First-principles data

* InGa2AlP4 (Cm), -1% biaxial strain in the (010) plane: PET-MAD-S 1.6 (machine-learned potential) energy difference ΔE with respect to the unstrained lattice 2.228 meV/atom, average in-plane stress (σxx + σyy)/2 (tensile > 0) -1.649 GPa
* SnZnCu2O4 (No. 164), (0001) in-plane biaxial strain of +2.25%: SevenNet-0 (machine-learned potential) energy difference ΔE with respect to the unstrained lattice 5.325 meV/atom, average in-plane stress (σxx + σyy)/2 (tensile > 0) 2.742 GPa
* Co2PtPdO4 (No. 10), (010) in-plane biaxial strain of +1.5%: PET-MAD-S 1.6 (machine-learned potential) energy difference ΔE with respect to the unstrained lattice 7.557 meV/atom, average in-plane stress (σxx + σyy)/2 (tensile > 0) 7.761 GPa
* thortveitite-type cadmium pyroarsenate, uniaxial strain ε = -2.4% along [001]: MACE-MPA-0 (machine-learned potential) energy difference ΔE with respect to the unstrained lattice 1.882 meV/atom, uniaxial stress σ (positive in tension) -1.690 GPa
* aluminum tantalate (No. 60), (001) in-plane biaxial strain of -1%: PET-MAD-S 1.6 (machine-learned potential) energy difference ΔE with respect to the unstrained lattice 2.790 meV/atom, average in-plane stress (σxx + σyy)/2 (tensile > 0) -4.504 GPa
* ZrNb3O8 (No. 65), +3.6% (010) biaxial strain, out-of-plane dimension fixed: r²SCAN energy difference ΔE with respect to the unstrained lattice 51.13 meV/atom, average in-plane stress (σxx + σyy)/2 (tensile > 0) 20.47 GPa
* MoP (P63/mmc), +1% biaxial strain in the (0001) plane: SevenNet-l3i5 (machine-learned potential) energy difference ΔE with respect to the unstrained lattice 0.931 meV/atom, average in-plane stress (σxx + σyy)/2 (tensile > 0) 1.021 GPa
* GeSi2N4 (No. 160), +2.4% uniaxial deformation along [1-100], cell otherwise fixed: CHGNet 0.3.0 (machine-learned potential) energy difference ΔE with respect to the unstrained lattice 6.548 meV/atom, uniaxial stress σ (positive in tension) 9.194 GPa
* ordered PbZr0.5Ti0.5O3 (No. 25), (100) in-plane biaxial strain of -1.5%: SevenNet-0 (machine-learned potential) energy difference ΔE with respect to the unstrained lattice 3.420 meV/atom, average in-plane stress (σxx + σyy)/2 (tensile > 0) -2.768 GPa
* Co2Pd (Immm), +1.5% biaxial strain in the (001) plane: GGA-PBEsol (remark: doubtful) energy difference ΔE with respect to the unstrained lattice 5.727 meV/atom
* β-copper(II) pyrophosphate (No. 12), +1% (100) biaxial strain, out-of-plane dimension fixed: CHGNet 0.3.0 (machine-learned potential) (remark: not the ground state) energy difference ΔE with respect to the unstrained lattice 1.287 meV/atom, average in-plane stress (σxx + σyy)/2 (tensile > 0) 1.627 GPa
* CdSiCS (P3m1), -1.5% uniaxial strain along [0001], other dimensions held: SevenNet-0 (machine-learned potential) energy difference ΔE with respect to the unstrained lattice 3.380 meV/atom, uniaxial stress σ (positive in tension) -4.601 GPa
* ordered Mg0.75Zn0.25O (No. 166), (10-10) in-plane biaxial strain of -1.5%: optB88-vdW energy difference ΔE with respect to the unstrained lattice 4.552 meV/atom, average in-plane stress (σxx + σyy)/2 (tensile > 0) -5.281 GPa
* ordered In0.5Ga0.5S (No. 187), (0001) in-plane biaxial strain of +4.5%: PBE+D3(BJ) energy difference ΔE with respect to the unstrained lattice 28.38 meV/atom, average in-plane stress (σxx + σyy)/2 (tensile > 0) 4.030 GPa
* ordered InP0.25As0.25Sb0.5 (No. 8), +3% (001) biaxial strain, out-of-plane dimension fixed: GGA-PBEsol energy difference ΔE with respect to the unstrained lattice 18.16 meV/atom, average in-plane stress (σxx + σyy)/2 (tensile > 0) 2.979 GPa
* AlGaZnO4 (No. 74), (100) in-plane biaxial strain of +4.5%: r²SCAN energy difference ΔE with respect to the unstrained lattice 48.52 meV/atom, average in-plane stress (σxx + σyy)/2 (tensile > 0) 16.68 GPa